## BaGe2PN5 (space group Pna21)
HSE06, with r2SCAN's spin-orbit correction results
calculated photodiode band gap: 3.22 eV

## CaBiO3 (space group R3), wavelength: 430, thickness: 400, diameter: 20, bias: 0.8, gap: HSE06, bands: semilocal
HSE06, with r2SCAN's spin-orbit correction results
calculated photodiode band gap: 1.69 eV

## SrPb$_{4}$Te$_{5}$ (space group I4/mmm, #139)
HSE06, with r2SCAN's spin-orbit correction results
calculated photodiode band gap: 0.54 eV

## wurtzite CdSe, wavelength: 630, thickness: 500, diameter: 5, bias: 0, gap: HSE06, bands: semilocal
HSE06, with r2SCAN's spin-orbit correction results
calculated photodiode band gap: 1.42 eV

## Ba2InO3F (space group P4/nmm)
HSE06, with r2SCAN's spin-orbit correction results
calculated photodiode band gap: 3.62 eV

## ordered InAs$_{0.6}$P$_{0.4}$ (space group Imm2, #44)
HSE06, with r2SCAN's spin-orbit correction results
calculated photodiode band gap: 0.72 eV

## In$_{2}$Si$_{2}$O$_{7}$ (space group P2$_{1}$/c, #14), wavelength: 248, thickness: 2000, diameter: 80, bias: 5, gap: HSE06, bands: semilocal
HSE06, with r2SCAN's spin-orbit correction results
calculated photodiode band gap: 4.51 eV

## cubic spinel ZnIn$_{2}$S$_{4}$, wavelength: 355, thickness: 2000, diameter: 50, bias: 3, gap: HSE06, bands: semilocal
HSE06, with r2SCAN's spin-orbit correction results
calculated photodiode band gap: 2.39 eV

## BeIrSbS2 (space group Pca21), wavelength: 430, thickness: 500, diameter: 20, bias: 1.2, gap: HSE06, bands: semilocal
HSE06, with r2SCAN's spin-orbit correction results
calculated photodiode band gap: 2.33 eV

## K$_{2}$PdP$_{2}$ (space group Cmcm, #63), wavelength: 630, thickness: 500, diameter: 5, bias: 0, gap: HSE06, bands: semilocal
HSE06, with r2SCAN's spin-orbit correction results
calculated photodiode band gap: 1.77 eV

## InGaS2 (space group R3m), wavelength: 355, thickness: 2000, diameter: 50, bias: 3, gap: HSE06, bands: semilocal
HSE06, with r2SCAN's spin-orbit correction results
calculated photodiode band gap: 2.37 eV

## ScInS$_{2}$ (space group P6$_{3}$/mmc, #194)
HSE06, with r2SCAN's spin-orbit correction results
calculated photodiode band gap: 0.91 eV

## Ga$_{4}$As$_{2}$S$_{3}$ (space group Cmc2$_{1}$, #36), wavelength: 266, thickness: 1200, diameter: 40, bias: 3, gap: HSE06, bands: semilocal
HSE06, with r2SCAN's spin-orbit correction results
calculated photodiode band gap: 2.71 eV

## PbSe$_{3}$ (space group P2$_{1}$/m, #11)
HSE06, with r2SCAN's spin-orbit correction results
calculated photodiode band gap: 0.42 eV

## InAl$_{4}$Bi$_{2}$Sb$_{3}$ (space group C2, #5)
HSE06, with r2SCAN's spin-orbit correction results
calculated photodiode band gap: 1.04 eV

## TlGaAl$_{2}$As$_{4}$ (space group Pmn2$_{1}$, #31)
HSE06, with r2SCAN's spin-orbit correction results
calculated photodiode band gap: 1.17 eV